r2SCAN+rVV10 gives P4O7S (P-1, No. 2) an E_form of -1.7 eV per atom. r2SCAN+rVV10 gives C10H12Br4O (P2_1, No. 4) an E_form of -0.1 eV per atom. DFT (r2SCAN) predicts that YV2Co10 (Immm, No. 71) has an E_form of 0.0 eV per atom. r2SCAN+U+rVV10 gives titanium tribromide (P-1, No. 2) an E_form of -1.4 eV per atom. In experiments on TiBr3 (BiI3 type, R-3), the formation enthalpy is -553 kJ/mol, or -1.43 eV/atom. DFT (r2SCAN) gives Sc6InAs2Se3 (C2/m, No. 12) an E_form of -1.5 eV per atom. DFT (r2SCAN) gives CaZr3N4 (P63/mmc) an E_form of -1.8 eV per atom. DFT (r2SCAN) predicts that Ba3Ti2S7 (I4/mmm, No. 139) has an E_form of -2.0 eV per atom. DFT (r2SCAN) predicts that FePd14Pt (Amm2, No. 38) has an E_form of 0.0 eV per atom. r2SCAN+U+rVV10 gives K2LiNiBr6 (R-3m, No. 166) an E_form of -1.3 eV per atom. r2SCAN+rVV10 predicts that Li2CeCl6 (P-31c, No. 163) has an E_form of -2.2 eV per atom. r2SCAN+rVV10 predicts that K3MgBr6 (Cmc2_1, No. 36) has an E_form of -1.6 eV per atom. r2SCAN+rVV10 gives KYCu2Sb2 (P-3m1) an E_form of -0.7 eV per atom. DFT (r2SCAN) predicts that FeRhIrPt (Pmmm, No. 47) has an E_form of -0.2 eV per atom. DFT (r2SCAN) gives Mg2Ag4Sn (Immm, No. 71) an E_form of -0.1 eV per atom. DFT (r2SCAN) predicts that La2ScCu3Ge4 (P-4m2, No. 115) has an E_form of -0.7 eV per atom. r2SCAN+rVV10 gives LaNiI (P-3m1, No. 164) an E_form of -1.0 eV per atom.